Simulation summary

formula	space group	system	theory	substitutional energy [eV]
TaNb5C6	R32	oxygen dopant on a carbon site (O_C) (site 3 of 3), 1 in 12	DFT (r2SCAN)	-2.25